At the HSE06 level, Nb₅Ti (space group Cmmm, No. 65) (at 7.5 GPa) shows a volume of 17.0 Å³/atom.